{"formula": "ZrMoCr4", "sg": "#216", "xc": "DFT-r2SCAN", "size of the Mo NMR quadrupolar coupling C_Q [MHz]": 0.582, "highest zero-field quadrupole resonance frequency of the Mo nuclei [MHz]": 0.175, "electric field gradient V_zz at Cr [×10²¹ V/m²]": -1.96, "EFG asymmetry (Cr)": 0.38, "size of the Cr NMR quadrupolar coupling C_Q [MHz]": 7.12, "highest zero-field quadrupole resonance frequency of the Cr nuclei [MHz]": 3.64}
{"formula": "LiSrAgGeS4", "sg": "I-4", "xc": "DFT-r2SCAN", "size of the Ge NMR quadrupolar coupling C_Q [MHz]": 5.02, "highest zero-field quadrupole resonance frequency of the Ge nuclei [MHz]": 0.836, "electric field gradient V_zz at S [×10²¹ V/m²]": 13.2, "EFG asymmetry (S)": 0.21, "size of the S NMR quadrupolar coupling C_Q [MHz]": 22.1, "highest zero-field quadrupole resonance frequency of the S nuclei [MHz]": 11.1}
{"formula": "Sr2Ir4ZnGa3", "sg": "P-4m2", "xc": "DFT-r2SCAN", "size of the Zn NMR quadrupolar coupling C_Q [MHz]": 0.857, "highest zero-field quadrupole resonance frequency of the Zn nuclei [MHz]": 0.257}
{"formula": "Ca2Rh4ZnAs3", "sg": "#115", "xc": "DFT-r2SCAN", "size of the Zn NMR quadrupolar coupling C_Q [MHz]": 1.31, "highest zero-field quadrupole resonance frequency of the Zn nuclei [MHz]": 0.394}
{"formula": "NiH3IO6·6H2O", "sg": "#7", "xc": "r2SCAN+rVV10", "size of the I NMR quadrupolar coupling C_Q [MHz]": 283, "highest zero-field quadrupole resonance frequency of the I nuclei [MHz]": 78.4}
{"formula": "K3Zn(NO3)Cl4", "sg": "Pnma", "xc": "DFT-r2SCAN", "size of the N NMR quadrupolar coupling C_Q [MHz]": 0.059, "highest zero-field quadrupole resonance frequency of the N nuclei [MHz]": 0.047}
{"formula": "Cs2CrH5", "sg": "P4/mmm", "xc": "DFT-r2SCAN", "size of the Cr NMR quadrupolar coupling C_Q [MHz]": 37.6, "highest zero-field quadrupole resonance frequency of the Cr nuclei [MHz]": 18.8}
{"formula": "LaY3Co", "sg": "#12", "xc": "DFT-r2SCAN", "size of the Co NMR quadrupolar coupling C_Q [MHz]": 125, "highest zero-field quadrupole resonance frequency of the Co nuclei [MHz]": 24.9}
{"formula": "V3Zn3Al", "sg": "#176", "xc": "DFT-r2SCAN", "size of the Zn NMR quadrupolar coupling C_Q [MHz]": 12.1, "highest zero-field quadrupole resonance frequency of the Zn nuclei [MHz]": 3.60, "electric field gradient V_zz at Al [×10²¹ V/m²]": -2.53, "EFG asymmetry (Al)": 0.27, "size of the Al NMR quadrupolar coupling C_Q [MHz]": 8.97, "highest zero-field quadrupole resonance frequency of the Al nuclei [MHz]": 2.65}
{"formula": "LiInGaI3", "sg": "#11", "xc": "r2SCAN+rVV10", "size of the In NMR quadrupolar coupling C_Q [MHz]": 61.1, "highest zero-field quadrupole resonance frequency of the In nuclei [MHz]": 10.2, "electric field gradient V_zz at Ga [×10²¹ V/m²]": 0.31, "EFG asymmetry (Ga)": 0.20, "size of the Ga NMR quadrupolar coupling C_Q [MHz]": 1.27, "highest zero-field quadrupole resonance frequency of the Ga nuclei [MHz]": 0.641}
{"formula": "Cs2CaMgP2", "sg": "#115", "xc": "r2SCAN+rVV10", "size of the Ca NMR quadrupolar coupling C_Q [MHz]": 1.94, "highest zero-field quadrupole resonance frequency of the Ca nuclei [MHz]": 0.415, "electric field gradient V_zz at Mg [×10²¹ V/m²]": 1.12, "EFG asymmetry (Mg)": 0.00, "size of the Mg NMR quadrupolar coupling C_Q [MHz]": 5.38, "highest zero-field quadrupole resonance frequency of the Mg nuclei [MHz]": 1.61}
{"formula": "CaBe(PO4)F", "sg": "P21/c", "xc": "DFT-r2SCAN", "size of the Be NMR quadrupolar coupling C_Q [MHz]": 0.204, "highest zero-field quadrupole resonance frequency of the Be nuclei [MHz]": 0.116, "electric field gradient V_zz at P [×10²¹ V/m²]": -2.12, "EFG asymmetry (P)": 0.55, "electric field gradient V_zz at F [×10²¹ V/m²]": 5.24, "EFG asymmetry (F)": 0.88}
{"formula": "Hf6RuGa2", "sg": "#189", "xc": "DFT-r2SCAN", "size of the Ga NMR quadrupolar coupling C_Q [MHz]": 41.6, "highest zero-field quadrupole resonance frequency of the Ga nuclei [MHz]": 20.8}
{"formula": "Sr2MnPd3Ge4", "sg": "#115", "xc": "DFT-r2SCAN", "size of the Mn NMR quadrupolar coupling C_Q [MHz]": 15.9, "highest zero-field quadrupole resonance frequency of the Mn nuclei [MHz]": 4.76}
{"formula": "HfRuZn11", "sg": "#12", "xc": "DFT-r2SCAN", "size of the Ru NMR quadrupolar coupling C_Q [MHz]": 32.8, "highest zero-field quadrupole resonance frequency of the Ru nuclei [MHz]": 9.65}
{"formula": "ZnPdScO4", "sg": "#15", "xc": "DFT-r2SCAN", "size of the Sc NMR quadrupolar coupling C_Q [MHz]": 8.12, "highest zero-field quadrupole resonance frequency of the Sc nuclei [MHz]": 1.66}